bare Ru(0001) versus amorphous Al2O3 with 7.2 OH per nm², initial uptake of bis(ethylcyclopentadienyl)ruthenium after the inhibitor 3-hexyne (100 Pa; a layer with a one-molecule gap in each cell wherever it stays), precursor at 10 Pa / transition-state theory on optB88-vdW//r²SCAN+rVV10 (no better than guessing on published processes) (remark: r2SCAN+rVV10 missed its lab check on sticking probabilities; first steps on ideal surfaces, not a film's selectivity; one patch of a glass that a learned potential made; the limits are for a further step that takes 1 s or no time; the slab has a lower form; this approach missed its lab check on selectivity; uptake on Ru(0001) is rough) / lower limit of log10 of the uptake rate on Ru(0001) over that on Al2O3 (150 °C) -5.5 / upper limit of log10 of the uptake rate on Ru(0001) over that on Al2O3 (150 °C) 8.6